Within LDA, GaB3N2As2 [No. 156] (with the lattice vectors of GaB3N2P2) (remark: doubtful: the gap is so narrow that the bands may be crossed or inverted) is found to have a theoretical minimum direct band gap of 0.624 eV.

Ge6SSe2Te3 [C2] was studied in HSE06@PBE, where its theoretical minimum direct band gap equals 0.608 eV.

GaIn2BiS6 [No. 146] was studied in HSE06@PBE, where its theoretical minimum direct band gap equals 2.120 eV.

Within GW (G0W0@PBE), SnCO4 [No. 82] (biaxially strained by +1.2% in the (001) plane) is found to have a theoretical minimum direct band gap of 5.168 eV.

Li2HfMoO6 [R3] (-1.5% uniaxial strain along [0001], other dimensions held) was studied in HSE06@PBE, where its theoretical minimum direct band gap equals 4.489 eV.

Within HSE06@PBE, AlB2N3 [Amm2] is found to have a theoretical minimum direct band gap of 4.475 eV.

Within WC, RbO [P63/mmc] is found to have a theoretical minimum direct band gap of 2.207 eV.

Within LDA (VWN), ScInNP [No. 156] (biaxially strained by +2.25% in the (0001) plane) is found to have a theoretical minimum direct band gap of 1.226 eV.

Within r²SCAN, a 2D sheet of PtSnSe4 is found to have a theoretical minimum direct band gap of 1.529 eV.

NiAs-type MgSe [No. 194] was studied in GW (G0W0@PBEsol), where its theoretical minimum direct band gap equals 3.632 eV. In the lab, MgSe (zinc blende, F-43m) shows a band gap of 4.05 eV (300 K).

Within HSEsol, AlGa2In3Sb6 [No. 21] is found to have a theoretical minimum direct band gap of 0.494 eV.

HfSnSi2O8 [I-4m2] was studied in HSE03, where its theoretical minimum direct band gap equals 4.103 eV.

ordered Ga0.25Al0.75As [No. 38] (uniaxial [100] strain of -1.5%) was studied in HSE06@PBE, where its theoretical minimum direct band gap equals 1.889 eV. In the lab, unstrained Ga0.25Al0.75As (alloy, F-43m) shows a smallest direct gap of 2.42 eV (300 K, Schottky barrier photoresponse).

MgBe2P2 [P-3m1] was studied in WC, where its theoretical minimum direct band gap equals 2.704 eV.

Within GGA-PBEsol, ordered ZnSe0.5Te0.5 [No. 156] is found to have a theoretical minimum direct band gap of 0.451 eV. In the lab, ZnSe0.5Te0.5 (alloy, F-43m) shows a band gap of 2.3 eV.

HfSi2N4 [R3m] was studied in LDA, where its theoretical minimum direct band gap equals 2.330 eV.